Computed values

Vacancy-mediated Sb diffusion in WC (space group P-6m2) (W sublattice, paired with V_W, rich limits at the elemental references or the onset of spontaneous vacancy formation, other compounds not considered) was studied in optB86b-vdW on r2SCAN geometries (remark: the same calculation in r2SCAN missed its lab check; diffusion in real samples may be far faster), where its E_a for diffusion, equilibrium c_v, W-rich equals 9.92 eV and its E_a for diffusion, equilibrium c_v, C-rich equals 9.42 eV.

In migration by the vacancy mechanism in MoSi2 (space group I4/mmm) (on Si's site, paired with a vacancy of Si, rich limits set by the pure elements or spontaneous vacancies, ignoring other compounds) was studied in PBEsol on r2SCAN geometries (remark: the same calculation in r2SCAN missed its lab check; may not be converged with the cell's size; diffusion in real samples may be far faster), where its E_a for diffusion, equilibrium c_v, Mo-rich equals 2.30 eV and its E_a for diffusion, equilibrium c_v, Si-rich equals 3.20 eV.

Within DFT-r2SCAN, vacancy-mediated Zn diffusion in RuSi (space group Pm-3m) (Ru sublattice, paired with V_Ru, rich limits at the elemental references or the onset of spontaneous vacancy formation, other compounds not considered) (remark: this method missed its lab check; an upper bound; diffusion in real samples may be far faster) is found to have an E_a for diffusion, equilibrium c_v, Ru-rich of 4.54 eV and an E_a for diffusion, equilibrium c_v, Si-rich of 4.27 eV.

Within PBEsol on r2SCAN geometries, vacancy-mediated Li diffusion in NiSi2 (space group Fm-3m) (Si sublattice, paired with V_Si, rich limits at the elemental references or the onset of spontaneous vacancy formation, other compounds not considered) (remark: the same calculation in r2SCAN missed its lab check; may not be converged with the cell's size; an upper bound; diffusion in real samples may be far faster) is found to have an E_a for diffusion, equilibrium c_v, Ni-rich of 1.61 eV and an E_a for diffusion, equilibrium c_v, Si-rich of 2.29 eV.

Within RPBE on r2SCAN geometries, K migration by the vacancy mechanism in TiAl3 (space group I4/mmm) (on Al's site, paired with a vacancy of Al, rich limits set by the pure elements or spontaneous vacancies, ignoring other compounds) (remark: the same calculation in r2SCAN missed its lab check; diffusion in real samples may be far faster) is found to have an E_a for diffusion, equilibrium c_v, Ti-rich of 2.51 eV and an E_a for diffusion, equilibrium c_v, Al-rich of 3.03 eV.

Within optB86b-vdW on r2SCAN geometries, Ag migration by the vacancy mechanism in Ni3Si (space group Pm-3m) (on Ni's site, paired with a vacancy of Ni, rich limits set by the pure elements or spontaneous vacancies, ignoring other compounds) (remark: the same calculation in r2SCAN missed its lab check; an upper bound; diffusion in real samples may be far faster) is found to have an E_a for diffusion, equilibrium c_v, Ni-rich of 2.37 eV and an E_a for diffusion, equilibrium c_v, Si-rich of 1.77 eV.

Within RPBE on r2SCAN geometries, Hf migration by the vacancy mechanism in Os (space group P63/mmc) (on Os's site, paired with a vacancy of Os) (remark: the same calculation in r2SCAN missed its lab check on differences between solutes) is found to have an intrinsic diffusion activation energy (equilibrium vacancies) of 5.63 eV and a diffusion activation energy at constant vacancy concentration of 2.55 eV.

Within PBEsol on r2SCAN geometries, vacancy-mediated Sc diffusion in ZrN (space group Fm-3m) (Zr sublattice, paired with V_Zr, rich limits at the elemental references or the onset of spontaneous vacancy formation, other compounds not considered) (remark: the same calculation in r2SCAN missed its lab check; diffusion in real samples may be far faster) is found to have an E_a for diffusion, equilibrium c_v, Zr-rich of 7.52 eV and an E_a for diffusion, equilibrium c_v, N-rich of 4.55 eV.